{"compound": "InScYN₃", "space_group": "Amm2", "method": "GGA-PBEsol", "remark": "doubtful: it includes the strain energy of another functional's geometry", "mixing enthalpy with respect to Cmcm YSc₂N₃ and Cmcm YIn₂N₃ [meV per atom]": 25.22}